DFT-PBEsol gives MoCr3B4 (Pm) a mean distance between the chromium site and the 7 closest atoms of 2.207 Å.